{"formula": "Hf3TaNb2C6", "sg": "C2/m", "case": "(010) facet, t_film = 9.6 Å", "xc": "HSE06 hybrid DFT", "remark": "doubtful: it includes the strain energy of another functional's geometry", "specific surface energy [J/m2]": 3.6}
{"formula": "CsAsF4", "sg": "C2", "case": "(100) facet, t_film = 7.6 Å", "xc": "HSE06 hybrid DFT", "specific surface energy [J/m2]": 0.1}
{"formula": "RbAlPH", "sg": "P63mc", "case": "substitutional silicon impurity at the phosphorus site, 1-in-18 replacement", "xc": "HSE06 hybrid DFT", "energy of substitution [eV]": 2.6}
{"formula": "Sr2Au4AgZn3", "sg": "C222", "xc": "GGA-PBEsol", "density of states within about 0.4 eV of the Fermi energy [states/eV per atom]": 0.382}
{"formula": "Cs2SnHgBr6", "sg": "Fm-3m", "case": "neutral interstitial tin, 40 atoms per supercell", "xc": "MS1", "remark": "doubtful: the moment doesn't fit the electron count, so bands are partly filled on this k-mesh", "total spin magnetic moment of the cell [μB]": 1, "maximum atom-resolved spin moment [μB]": 0.431}
{"formula": "HgCoC4N4S4", "sg": "C2", "case": "neutral hydrogen interstitial, 28 atoms per supercell", "xc": "r2SCAN meta-GGA", "total spin magnetic moment of the cell [μB]": 5, "maximum atom-resolved spin moment [μB]": 2.475}
{"formula": "ordered BaS0.25Se0.75", "sg": "Pmmm", "case": "substitutional bromine impurity at the sulfur site, 1-in-4 replacement", "xc": "r2SCAN meta-GGA", "remark": "doubtful", "total spin magnetic moment of the cell [μB]": 0.000, "maximum atom-resolved spin moment [μB]": 0.000}
{"formula": "Pb4SSeTe2", "sg": "C2/m", "case": "(010) facet, t_film = 8.8 Å", "xc": "GGA-PBEsol", "CBM depth below vacuum [eV]": 3.8}
{"formula": "RhCo8S8", "sg": "I4/mmm", "case": "Sn substituting for Co, 1 in 16", "xc": "r2SCAN+rVV10", "density of states within about 0.4 eV of the Fermi energy [states/eV per atom]": 0.518}
{"formula": "Pt2Pd3Zn2", "case": "(100)-oriented slab, about 13 Å thick, orientation given in the ordered crystal's axes, with nickel in place of the outermost palladium", "xc": "r2SCAN meta-GGA", "density of states within about 0.2 eV of the Fermi energy [states/eV per atom]": 0.616, "near-E_F spin polarization [%]": -25.19, "maximum atom-resolved spin moment [μB]": 0.996}
{"formula": "MgSc3In", "sg": "Cmcm", "case": "(110) facet, t_film = 9.1 Å", "xc": "r2SCAN meta-GGA", "average nearest-neighbor distance [Å]": 3.056, "film thickness t from the outermost nuclear positions [Å]": 8.679, "minimum atomic pair distance r_min [Å]": 2.979}
{"formula": "Zr5MnSb2", "sg": "I4/mcm", "case": "(101) surface, 12.2 Å film", "xc": "DFT-LDA", "remark": "doubtful", "E_vac − E_F [eV]": 3.3}
{"formula": "SnSi7C8", "sg": "Pmm2", "xc": "PET-MAD-S 1.6 (machine-learned potential)", "formation energy [eV atom⁻¹]": -0.1}
{"formula": "black P", "case": "carbon substitutional, 1-in-24 replacement", "xc": "HSE06+D3(BJ)", "calculated widest band gap in the vicinity of the Fermi level [eV]": 0.331, "calculated electronic gap between occupied and empty levels [eV]": 0.000, "measured": "undoped P (A17, Cmce): band gap 0.3 eV"}
{"formula": "Ti4AuZnC2", "sg": "P-6m2", "case": "(11-20) facet, t_film = 6.1 Å", "xc": "r2SCAN+SOC", "remark": "doubtful: it includes the strain energy of another functional's geometry", "specific surface energy [J/m2]": 2.1}
{"formula": "ordered Sr0.5Ca0.5Ga", "sg": "Amm2", "xc": "GGA-PBEsol", "frequency of the lowest Γ-point optical mode (negative values denote imaginary frequencies) [1/cm]": 100.9}